{"compound": "Hf2TiZn", "space_group": "P4/mmm", "method": "DFT-r2SCAN", "Fermi-level DOS including spin-orbit effects [per eV per atom]": 0.85, "cohesive energy with SOC [eV per atom]": 4.65}
{"compound": "orthorhombic La2TiO5", "method": "DFT-r2SCAN", "⟨V_Bader⟩(La) [Å^3]": 18.7, "⟨V_Bader⟩(Ti) [Å^3]": 7.9, "⟨V_Bader⟩(O) [Å^3]": 15.7}
{"compound": "SrAuBi", "space_group": "No. 194", "method": "r2SCAN+rVV10", "⟨V_Bader⟩(Sr) [Å^3]": 20.3, "⟨V_Bader⟩(Au) [Å^3]": 31.3, "⟨V_Bader⟩(Bi) [Å^3]": 36.3}
{"compound": "MnNiGa2", "space_group": "No. 123", "method": "DFT-r2SCAN", "remark": "metallic, and in good metals electrons carry most of the heat", "Pugh's ratio B/G": 2.26, "longitudinal elastic wave velocity (v_l) [km/s]": 4.88, "v_t [km/s]": 2.58, "average sound speed v_avg [km/s]": 2.88, "Debye temperature θ_D [K]": 366, "minimum lattice thermal conductivity [W/(m K)]": 1.0}
{"compound": "MgIn3Sn3", "space_group": "R-3", "method": "DFT-r2SCAN", "In 5s contribution to N(E_F) in states per eV per In atom": 0.15, "In 5p contribution to N(E_F) in states per eV per In atom": 0.31, "Sn 5s contribution to N(E_F) in states per eV per Sn atom": 0.089, "Sn 5p contribution to N(E_F) in states per eV per Sn atom": 0.48}
{"compound": "C4H6N4O2", "space_group": "No. 63", "method": "r2SCAN+rVV10", "EFG V_zz (O) [×10²¹ V/m²]": 11.7, "η of the EFG at O": 0.88, "magnitude of e²qQ/h at the O site [MHz]": 7.21, "highest ν_NQR(O) [MHz]": 1.95, "EFG V_zz (N) [×10²¹ V/m²]": -9.10, "η of the EFG at N": 0.29}
{"compound": "B33 HfPt", "method": "DFT-r2SCAN", "n(Hf 5d) per atom summed over filled states": 2.9, "centroid of the occupied Hf 5d PDOS (E_F = 0) [eV]": -3.00, "n(Pt 5d) per atom summed over filled states": 8.8, "centroid of the occupied Pt 5d PDOS (E_F = 0) [eV]": -4.22}
{"compound": "NiSeO2", "space_group": "No. 1", "method": "r2SCAN+U", "⟨V_Bader⟩(Ni) [Å^3]": 10.9, "⟨V_Bader⟩(Se) [Å^3]": 19.5, "⟨V_Bader⟩(O) [Å^3]": 13.7}
{"compound": "C7H24NNaO5S2", "space_group": "No. 2", "method": "r2SCAN+rVV10", "average Bader charge of Na [e]": 0.89, "average Bader charge of C [e]": 0.11, "average Bader charge of O [e]": -1.25, "average Bader charge of N [e]": -1.21, "average Bader charge of H [e]": 0.26, "average Bader charge of S [e]": -0.29}
{"compound": "Ba2Mg3Ga", "space_group": "No. 166", "method": "DFT-r2SCAN", "elastic constant C11 [GPa]": 48.6, "elastic constant C12 [GPa]": 18.1, "elastic constant C13 [GPa]": 14.1, "elastic constant C33 [GPa]": 47.7, "elastic constant C44 [GPa]": 16.0, "elastic constant C14 [GPa]": 1.0}
{"compound": "Sc4CoBi", "space_group": "No. 15", "method": "DFT-r2SCAN", "net magnetization [T]": 0.020, "Fermi-level spin polarization [%]": -29}
{"compound": "NH4Ga(NH3)F4", "space_group": "No. 12", "method": "r2SCAN+rVV10", "valence-band separation E_v1 − E_v2 [eV]": 0.19}
{"compound": "KNaNdTaO5", "space_group": "P4/nmm", "method": "DFT-r2SCAN", "n(K 3p) per atom summed over filled states": 6.0, "VBM-referenced center of mass of the occupied K 3p partial DOS [eV]": -12.67, "n(Nd 5d) per atom summed over filled states": 1.2, "VBM-referenced center of mass of the occupied Nd 5d partial DOS [eV]": -2.61, "n(Ta 5d) per atom summed over filled states": 2.5, "VBM-referenced center of mass of the occupied Ta 5d partial DOS [eV]": -3.30}
{"compound": "Ac3Al5SnO14", "space_group": "No. 150", "method": "DFT-r2SCAN", "electron effective mass for density of states calculations [m_0]": 0.41, "effective conduction band density of states (300 K) [per cm³]": 6.5e+18, "energy offset of the second conduction band from the first [eV]": 1.30, "hole eff. mass [m_0]": 5.0, "DOS effective mass m*_DOS (holes) [m_0]": 8.3, "VB effective density of states at 300 K [per cm³]": 6e+20}
{"compound": "La2IrAgGa", "space_group": "P21/m", "method": "DFT-r2SCAN", "abs. cross section per particle volume (small sphere in water, 400–700 nm) [μm²/μm³]": 18, "abs. cross section per particle volume (small sphere in water, 700–1350 nm) [μm²/μm³]": 5.8}
{"compound": "51R-carborundum", "space_group": "No. 160", "method": "DFT-HSE06", "calculated E_g (direct) [eV]": 4.10, "calculated E_g (with SOC) [eV]": 2.88, "observed": "SiC (3C, F-43m): smallest direct gap 6.0 eV (298 K); SiC (phase not stated): band gap 3.3 eV"}
{"compound": "C10H12MnN2O8S2", "space_group": "No. 14", "method": "r2SCAN+rVV10", "hole effective mass at 3° from the a* axis [m_0]": 14, "m_h* (∥ b) [m_0]": 48}
{"compound": "K2LiZn3F12", "space_group": "No. 166", "method": "DFT-r2SCAN", "magnetic moment per atom [μB/atom]": 0.17}
{"compound": "PbTiO3 (lead(II) titanate)", "space_group": "No. 12", "method": "r2SCAN+rVV10", "average Bader charge of Pb [e]": 1.42, "average Bader charge of Ti [e]": 2.25, "average Bader charge of O [e]": -1.22}
{"compound": "Li3AgU2Te6", "space_group": "No. 12", "method": "r2SCAN+rVV10", "E(VB) − E(VB−1) in the spin channel of the valence-band maximum [eV]": 0.00}
{"compound": "RbZn2MnCl8", "space_group": "No. 2", "method": "r2SCAN + SOC", "magnetocrystalline anisotropy K [MJ/m³]": 0.19, "magneto-crystalline anisotropy energy E_MCA [meV per magnetic atom]": 0.35, "net spin magnetization [T]": 0.16}
{"compound": "CaAgIn5", "space_group": "No. 123", "method": "DFT-r2SCAN", "ε_2 at 3 eV excluding the intraband (Drude) term": 9.9, "ε_2 at 5 eV excluding the intraband (Drude) term": 3.2}
{"compound": "C20H8CoN6S8", "space_group": "P-1", "method": "r2SCAN+rVV10 shifted to the HSE06 gap", "index of refraction at 34° to the b-axis for a wavelength of 589 nm": 1.66, "589 nm refractive index along an indicatrix axis inclined at 21° to a": 2.53, "principal index of refraction at λ = 589 nm with vibration direction 25° from c": 2.94}
{"compound": "Pd6Ag2BAs", "space_group": "No. 148", "method": "DFT-r2SCAN", "optical dielectric constant (real part, 633 nm)": 0.70, "Im(ε) at 633 nm": 21}
{"compound": "LiCu2BP2O8(OH)2", "space_group": "No. 15", "method": "r2SCAN+U", "magnetic ordering (Curie) temperature [K]": 4.5, "MFA critical temperature T_c [K]": 6.3, "Curie–Weiss temperature [K]": 6.3, "magnon band width [meV]": 5.8, "D_sw [meV Å²]": 11, "exchange stiffness constant A_ex [pJ/m]": 0.05}
{"compound": "KSrCrCl6", "space_group": "No. 163", "method": "r2SCAN+U+rVV10", "n(K 3p) per atom summed over filled states": 6.0, "VBM-referenced center of mass of the occupied K 3p partial DOS [eV]": -11.22, "n(Cr 3d) per atom summed over filled states": 4.4, "VBM-referenced center of mass of the occupied Cr 3d partial DOS [eV]": -1.81, "n(Cl 3p) per atom summed over filled states": 5.6, "VBM-referenced center of mass of the occupied Cl 3p partial DOS [eV]": -1.41}
{"compound": "Co19Si8B4", "space_group": "C2", "method": "DFT-r2SCAN", "E_form [eV per atom]": -0.33}
{"compound": "LaIrCuGe2", "space_group": "No. 119", "method": "DFT-r2SCAN", "n(Cu 3d) per atom summed over filled states": 9.7, "centroid of the occupied Cu 3d PDOS (E_F = 0) [eV]": -3.42, "n(Ge 4s) per atom summed over filled states": 1.4, "centroid of the occupied Ge 4s PDOS (E_F = 0) [eV]": -9.29, "n(Ge 4p) per atom summed over filled states": 2.9, "centroid of the occupied Ge 4p PDOS (E_F = 0) [eV]": -3.58}
{"compound": "Mg3In4Ga", "space_group": "No. 139", "method": "DFT-r2SCAN", "In 5s contribution to N(E_F) in states per eV per In atom": 0.12, "In 5p contribution to N(E_F) in states per eV per In atom": 0.41, "Ga 4s contribution to N(E_F) in states per eV per Ga atom": 0.22, "Ga 4p contribution to N(E_F) in states per eV per Ga atom": 0.23}
{"compound": "Hf4CuSi4", "space_group": "No. 12", "method": "DFT-r2SCAN", "remark": "metallic, and in good metals electrons carry most of the heat", "Pugh's ratio B/G": 1.53, "longitudinal elastic wave velocity (v_l) [km/s]": 5.48, "v_t [km/s]": 3.24, "average sound speed v_avg [km/s]": 3.58, "Debye temperature θ_D [K]": 421, "minimum lattice thermal conductivity [W/(m K)]": 1.0}
{"compound": "C14H14Cl2N4O4", "space_group": "No. 14", "method": "r2SCAN+rVV10", "average Bader charge of C [e]": 0.49, "average Bader charge of H [e]": 0.28, "average Bader charge of O [e]": -1.24, "average Bader charge of N [e]": -1.33, "average Bader charge of Cl [e]": -0.26}
{"compound": "Sr2YScSe4", "space_group": "No. 10", "method": "r2SCAN+rVV10", "ρ × λ (worst axis) [×10⁻¹⁶ Ω m²]": 26.8}